## tetragonal ZnBeGe₂As₄ in I-42m, Ge-site Cu
the study of a defect (r²SCAN, against HSE06's band edges) results
defect formation enthalpy at mid-gap EF under the growth conditions most favourable to the defect: 1.74 eV

## hexagonal NbCrBa₂O₆ in P6₃/mmc
r2SCAN results
lowest zone-center optical phonon frequency: 55 cm^-1